Simulation summary

crystal  space group  case  theory  ⟨d_NN⟩ [Å]  film thickness t from the outermost nuclear positions [Å]  shortest nearest-neighbor distance [Å]
Nb8Ni  I4/mmm  (1 0 0)-oriented surface, 9.6 Å film  r2SCAN meta-GGA  2.640  7.796  2.358